| formula | space group | system | theory | remark | result |
|---|---|---|---|---|---|
| aqueous [Pt(OH)5(H2O)]⁻ | - | octahedral, singlet | B3LYP-D4/C-PCM with 12 explicit outer waters | - | average Pt–O distance to the hydroxo ligands 2.017 Å; d_avg(Pt–OH₂) 2.084 Å; average number of HBs donated to the outer solvating waters 6.3; average number of solute–outer water hydrogen bonds with the solute as acceptor 9.7 |
| cleavage of Al(C2H5)Br2* into AlBr2* and C2H5* on γ-TiAl(110) terminated by Al | - | - | harmonic transition-state theory on optB88-vdW//rev-vdW-DF2 | the same calculation in rev-vdW-DF2 missed its lab check on barriers | lg(k_fwd/s⁻¹) at 200 °C 9.1; lg(k_fwd/s⁻¹) at 300 °C 9.7; lg(k_fwd/s⁻¹) at 400 °C 10.1; log10(k_rev/s⁻¹) at 300 °C, per site at unit coverages 11.2; log10 γ at 300 °C, γ = reaction probability per gas-surface collision 0.0 |
| indium gallium zinc oxide | P2/m | (O_i–Al_Zn) defect complex, Ga and Zn ordered in rows, charge 0, spin 1/2, about C1 symmetry, nucleus: O with 1 Al at 1.82 Å, 1 Ga at 1.82 Å, 1 O at 2.05 Å and 1 Zn at 2.24 Å, part of the defect, 2.05 Å from the atom with the most spin | r²SCAN on HSE06 geometries | this charge is never the stable one; the sign means little, as η is near 1 | ¹⁷O quadrupole coupling constant -5.20 MHz |
| a-In–Ga–Zn–O with cation ratio In:Ga:Zn = 10:1:1 | - | In atom (with a share of the trapped electrons; neighbours O at 2.08, 2.11, 2.21 and 2.42 Å; nearest metal In at 2.91 Å; 3.49 Å from the defect) at interstitial H (charge -1; as a hydroxyl; nearest metals Ga at 2.4 Å, In at 2.4 Å, Zn at 2.6 Å, In at 2.8 Å and In at 3.1 Å) | r²SCAN | not checked against measurements; a learned potential made the glass; metals trap two of the electrons, and in HSE06 such forms are almost never as stable as charge +1; includes a lasting rearrangement of the glass; without the cell's charged background, about 0.2 eV higher per unit of positive charge; with the core hole its sign may differ | In 1s binding energy shift in the initial-state approximation, relative to the In mean in the pristine film 0.40 eV; ΔE_B(In 1s, initial state) with respect to the same site in the defect-free cell 0.15 eV |
| otherwise H-covered Si(001)-2×1 | - | reaction PH3(g) → PH2* + H* (dissociative adsorption) at the two atoms of one dimer (bare Si and bare Si), 2.36 nm² cell | transition-state theory on rev-vdW-DF2//r²SCAN+rVV10 | r2SCAN+rVV10 missed its lab check on barriers | log rate (base 10, s⁻¹ per free site) with the gas at 1 Torr as the initial state, at 600 °C 4.4; log rate (base 10, s⁻¹ per free site) with the gas at 1 Torr as the initial state, at 800 °C 4.1; log rate (base 10, s⁻¹ per free site) with the gas at 1 Torr as the initial state, at 1000 °C 3.9; lg(k/s⁻¹), adsorbed state → TS, at 400 °C 8.7; lg(k/s⁻¹), adsorbed state → TS, at 600 °C 9.6; lg(k/s⁻¹), adsorbed state → TS, at 800 °C 10.2 |
| pyrite-type SiP2 | Pa-3 | r2SCAN structure | r²SCAN | - | product of bulk resistivity and electron mean free path, ρ₀λ, for constant mean free path 40.3 ×10⁻¹⁶ Ω m² |
| the aqueous cleavage of the Ge-Ge bond of GeH(GeH3)(OH)-GeH3 (a cluster model of germanium) by HF | - | 3 further explicit waters, etchant at 1 mol/L, direct path with no adduct | ωB97M-V/SMD//B3LYP-D4 | this method missed its lab check; ωB97M-V's barriers for Ge and SiGe are far above those from measured etch rates | in vacuo electronic energy contribution to the free energy of activation at 25 °C 126.9 kJ mol⁻¹; continuum solvation correction ΔΔG_solv to the free-energy barrier at 25 °C -32.4 kJ mol⁻¹; ZPE correction to the activation free energy at 25 °C -8.4 kJ mol⁻¹; thermal correction to ΔH‡ at 25 °C (ZPE not included) 1.8 kJ mol⁻¹; entropy term (-TΔS) of the free energy barrier at 25 °C 46.4 kJ mol⁻¹ |
| ligand-exchange pathway from NbBr5 + Al(C2H5)3 to Nb(C2H5)Br4 + Al(C2H5)2Br in the gas phase | - | - | ωB97X-D3(BJ) | - | length of the reacting Nb–Br bond in the first reactant 2.45 Å; Mayer bond order of the reacting Nb-Br bond in the first reactant 1.16; Hirshfeld charge of Nb in the first reactant 0.61 e; Al–C bond length (reacting bond, second reactant) 1.96 Å; Al–C Mayer bond order in the second reactant (reacting bond) 1.03; Hirshfeld charge on Al in the second reactant 0.57 e |
| reaction of HF with Ge(OGeH3)(OH)2–OGeH3 (model compound for GeO2) that cleaves the Ge–O linkage in aqueous solution | - | 3 further explicit waters, etchant at 1 mol/L, associative path | ωB97M-V/C-PCM//B3LYP-D4 | this method missed its lab check | Gibbs energy of activation at 25 °C taken as the largest increase from the reactants or any preceding minimum 46.5 kJ mol⁻¹; log10 k (Eyring, per bond, k in s⁻¹, 25 °C, 1 M etchant) 4.6 |
| gas-phase dissociative electron attachment e⁻ + GaMe2(NH2) → GaMe2⁻ + NH2 | - | - | ωB97M-V//ωB97X-D3(BJ) | not checked against measurements | thermodynamic threshold (T = 0 K) 3.00 eV |
| amorphous In-Ga oxide (In:Ga = 1:1) | - | O atom (of a hydroxyl; neighbours In at 2.18 Å (which has 6 O), In at 2.19 Å (6 O); H at 0.981 Å; 0.98 Å from the defect) at interstitial H (charge +1; as a hydroxyl; nearest metals In at 2.7 Å, In at 2.7 Å, In at 2.7 Å, Ga at 3.0 Å and In at 3.3 Å) | r²SCAN | such values missed their lab check; a learned potential made the glass | nuclear quadrupole coupling constant C_Q of ¹⁷O -4.97 MHz; EFG asymmetry parameter η 0.68 |
| structural model 3 of SiO2 on (001)-oriented Si | - | Si atom (bonded to 3 Si at 2.35 to 2.49 Å; 2.0 Å from the defect's centre; 7.8 Å into the Si from the interface) at a Si vacancy (charge 0; 8.8 Å into the Si from the interface) in a stack | PBEsol ΔSCF on HSE06 geometries | atoms' shifts narrowly missed their lab check; one small model of the interface; the frozen core made Si's shifts 12% too large in test molecules | final-state relaxation contribution to the Si 2p BE shift vs. the same atom with no defect -0.42 eV |